Sn₁₈.₃Zn₁₁.₃W₅.₆O₆₄.₈ glass / r2SCAN+rVV10 (remark: a learned potential made the glass; this method failed its lab check; its conductivities tend to be low) / κAF at 600 K: 0.769 W/m·K
amorphous Zn73In13Hf9Sn5 oxide / r2SCAN with HSE06's shift (remark: a learned potential made the glass) / index of refraction at 633 nm: 2.070
amorphous Ti62N26Zn12 / r²SCAN (remark: a learned potential made the glass; some cells are partly ordered; this method failed its lab check) / total thermal conductivity λ at T = 600 K: 7.00 W/m·K
Hf₂₄.₂Al₇.₆Zr₂.₈O₆₅.₄ glass / r2SCAN+rVV10 (remark: a learned potential made the glass) / Cahill minimum lattice thermal conductivity at 300 K: 0.98 W/m·K / high-T Cahill-Watson-Pohl minimum thermal conductivity: 1.1 W/m·K / longitudinal wave velocity: 5.08 km/s / shear wave speed: 2.66 km/s